DFT results

We ran rev-vdW-DF2 on HCOOH(ad) → CHOH(ad) + O(ad) on EtCp/Mo(110) (EtCp precoverage 2.3 × 10¹⁴ cm⁻²) (slab cell with a surface area of 1.75 nm²) (remark: this method missed its lab check on clean surfaces' barriers; any barrier to entering the layer is left out) and found that its energy of the transition state relative to the gas-phase reactant is -0.85 eV.
We ran optB88-vdW//rev-vdW-DF2 on the reaction Ni(CH2CHCH2)(Cp)* → Ni(CH2CHCH2)* + (Cp)* on Ni-terminated δ-Ni2Si(100) (axes b < a < c) precovered with 2.9 N(CH3)2 per nm² (slab cell with a surface area of 1.05 nm²) (remark: the same calculation in rev-vdW-DF2 missed its lab check on clean surfaces' barriers; the barrier may be too high, as the path starts above the reactants' lowest state; the layer rearranges into a higher form than its reference, and a lower one may exist) and found that its energy of the transition state relative to the gas-phase reactant is -0.22 eV.
When the reaction HCOOH* → HCOO* + H* on Ir(111) precovered with 1.9 hfac per nm² (1.61 nm² cell, hfac: hexafluoroacetylacetonate) is calculated with r2SCAN+rVV10//rev-vdW-DF2 (remark: the same calculation in rev-vdW-DF2 missed its lab check on clean surfaces' barriers; any barrier to entering the layer is left out), the energy of the transition state relative to the gas-phase reactant is -0.50 eV.
We ran r2SCAN+rVV10//rev-vdW-DF2 on CH3CH2I* → C2H5* + I* on ethylbenzene-precovered Ru(0001) (1.3 molecules/nm²) (1.59 nm² cell, PhEt: ethylbenzene) (remark: the same calculation in rev-vdW-DF2 missed its lab check on clean surfaces' barriers; any barrier to entering the layer is left out) and found that its energy of the transition state relative to the gas-phase reactant is -1.02 eV.
We ran rev-vdW-DF2 on NbCl5* dissociation into NbCl4* and Cl* on Si-terminated NbSi2(10-12) with 5.2 preadsorbed I atoms per nm² (slab cell with a surface area of 1.53 nm²) (remark: this method missed its lab check on clean surfaces' barriers; any barrier to entering the layer is left out; only an estimate, as no saddle converged) and found that its energy of the transition state relative to the gas-phase reactant is -0.53 eV.
When the reaction Ti(N(CH3)2)3(Cp)* → Ti(N(CH3)2)2(Cp)* + N(CH3)2* on Si-terminated C54-TiSi2(111) precovered with 17.6 Ti per nm² (1.82 nm² cell) is calculated with r2SCAN+rVV10//rev-vdW-DF2 (remark: the same calculation in rev-vdW-DF2 missed its lab check on clean surfaces' barriers; the surface itself rearranges), the energy of the transition state relative to the gas-phase reactant is -3.14 eV.
We ran rev-vdW-DF2 on the reaction Rh(CH2CHCHCH2)(Cp)* → Rh(CH2CHCHCH)(Cp)* + H* on Rh(100) (remark: this method missed its lab check; it probably has a faster way to split) and found that its energy of the transition state relative to the gas-phase reactant is -3.28 eV.
We ran RPBE//rev-vdW-DF2 on the elementary step AlCl3* → AlCl2* + Cl* on NiAl(110) (Al/Ni termination, Ni precoverage 22.4 nm⁻²) (slab cell with a surface area of 0.94 nm²) and found that its energy of the transition state relative to the gas-phase reactant is -1.40 eV and its energy of the transition state less that on the clean surface, both relative to the gas is -1.08 eV.